low-density amorphous structure of InGaZnO4 at 5.53 grams per cubic centimetre, Zn atom (with a share of the trapped electrons; neighbours O at 1.90 and 1.94 Å; nearest metal Ga at 2.57 Å; 1.44 Å from the defect) at an O vacancy (charge 0; the missing O was bonded to 1 In, 1 Ga and 1 Zn; nearest metals Zn at 1.4 Å, Ga at 1.7 Å, In at 1.9 Å, Zn at 2.8 Å and Zn at 3.4 Å) / HSE06 ΔSCF on r²SCAN geometries (remark: not checked against measurements; a learned potential made the glass) / Zn 2p chemical shift in binding energy, referenced to the average of all Zn sites in the defect-free film 0.33 eV